DFT results

| Crystal | Case | Theory | Remark | Stable charge with the Fermi level at the VBM of amorphous InGaZnO4 [e] |
|---|---|---|---|---|
| C on O's site near the interface of amorphous Al2O3 on amorphous InGaZnO4 | 1.2 Å into the amorphous InGaZnO4 from interface 1 | TASK | one site in one model; shallow levels aren't counted; includes a wider rearrangement of the stack; its depth differs with its charge | 6 |